## diamond cubic Si (space group Fd-3m), interstitial Si, in its lowest form at each charge
DFT-HSE06 results
remark: a charge isn't stable at this strain
strain-induced change in formation energy of the defect in charge state -1 with the Fermi level at the valence band maximum, most favourable orientation, (001) biaxial strain of -2%: 3 meV
strain-induced change in formation energy of the defect in charge state -1 with the Fermi level at the valence band maximum, most favourable orientation, (001) biaxial strain of +2%: -420 meV
ΔE_form (+1% strain, uniaxial stress ∥ [110], q = -1, E_F at VBM, most stable orientation): -126 meV

## fluorite-type CoSi₂, substitutional chromium on the cobalt site
DFT-PBEsol results
remark: it may have changed its form; not checked against measurements
formation energy shift under -2% in-plane biaxial strain on (001), energetically preferred orientation: -230 meV
E_form(ε = +1%) − E_form(ε = 0), uniaxial σ ∥ [100], lowest-energy orientation: -90 meV

## zinc-blende GaP (space group F-43m), vacancy of Ga next to a vacancy of P, in its lowest form at each charge
DFT-HSE06 results
remark: it may have changed its form; not checked against measurements
strain-induced change in formation energy of the defect in charge state +1 with the Fermi level at the valence band maximum, most favourable orientation, (001) biaxial strain of -2%: -44 meV

## Ge, vacancy, charge-state-specific ground-state geometry
DFT-HSE06 results
remark: the spin is unsure; a charge isn't stable at this strain
strain-induced change in formation energy of the defect in charge state -1 with the Fermi level at the valence band maximum, most favourable orientation, (001) biaxial strain of -2%: -365 meV

## cubic diamond (C), substitutional titanium atom, charge-state-specific ground-state geometry
DFT-HSE06 results
remark: a doubtful electronic state; a charge isn't stable at this strain
strain-induced change in formation energy of the defect in charge state +1 with the Fermi level at the valence band maximum, most favourable orientation, (001) biaxial strain of -2%: 1242 meV
strain-induced change in formation energy of the defect in charge state +1 with the Fermi level at the valence band maximum, most favourable orientation, (001) biaxial strain of +2%: -959 meV
ΔE_form (-1% strain, uniaxial stress ∥ [110], q = +1, E_F at VBM, most stable orientation): 218 meV

## c-BN, hydrogen–vacancy complex (Hᵢ–V_B), charge-state-specific ground-state geometry
DFT-HSE06 results
remark: it may have changed its form; not checked against measurements
strain-induced change in formation energy of the defect in charge state -1 with the Fermi level at the valence band maximum, most favourable orientation, (001) biaxial strain of -2%: -52 meV

## ZnTe (space group F-43m), interstitial H, in its lowest form at each charge
DFT-HSE06 results
remark: it may have changed its form; not checked against measurements
strain-induced change in formation energy of the defect in charge state +1 with the Fermi level at the valence band maximum, most favourable orientation, (001) biaxial strain of -2%: 152 meV

## GaAs, arsenic vacancy, charge-state-specific ground-state geometry
DFT-HSE06 results
remark: a charge isn't stable at this strain
strain-induced change in formation energy of the defect in charge state +3 with the Fermi level at the valence band maximum, most favourable orientation, (001) biaxial strain of -2%: 468 meV
ΔE_form (-1% strain, uniaxial stress ∥ [110], q = +3, E_F at VBM, most stable orientation): 238 meV

## zinc-blende Si₀.₅Ge₀.₅, silicon vacancy, ordered alloy, ground-state structure in each charge state
DFT-HSE06 results
remark: the spin is unsure; it may have changed its form; not checked against measurements
strain-induced change in formation energy of the defect in charge state -1 with the Fermi level at the valence band maximum, most favourable orientation, (001) biaxial strain of -2%: -699 meV